First-principles data

formula; system; functional; remark; result
α-cristobalite SiO2(101) surface with 4.9 NH2/nm²; band of the N-H stretch of NH bonded to Hf and Si (one mode per cell) at the reacting site after the step N-H* + HfCl4 → N-HfCl3* + HCl, 1.6 nm² per periodic cell; HSE06-D3(BJ); "not checked against measurements; one of several forms of this termination; the product may have lower forms"; absolute IR intensity A per cell (E-field perpendicular to the surface) 0.9 km/mol
Si(111) surface with all other sites capped by H; "band of the Si-Si stretch of SiH bonded to two Cl and Si (mixed with the motion of the slab's own bonds; symmetric Si-Cl stretch of Cl bonded to Si; one mode per cell) at the reacting site after the step SiH2Cl2(g) → SiHCl2* + H* (at two neighbouring top atoms (bare Si and bare Si)), 1.2 nm² per periodic cell"; rev-vdW-DF2; "not checked against measurements; the product may have lower forms; less sure, as it couples to atoms that were held"; absolute IR intensity A per cell (E-field perpendicular to the surface) 2.2 km/mol
β-Si3N4(0001) with 6.0 NH2 and 6.0 NH per nm²; "band of the scissor of NH2 bonded to two Si (one mode per cell) at the reacting site after the step N-MoF5* + N2H4 → N-MoF4(NHNH2)* + HF (earlier: MoF6 binds at N-H and loses F as HF; one surface proton had also moved), 1.5 nm² cell"; PBEsol; "not checked against measurements; the product may have lower forms; rough, from few k-points"; infrared intensity per cell, sum of the two in-plane polarizations 120 km/mol